r²SCAN predicts that SrCaAgF<sub>5</sub> (#71) has a volume of 14.5 Å³ per atom.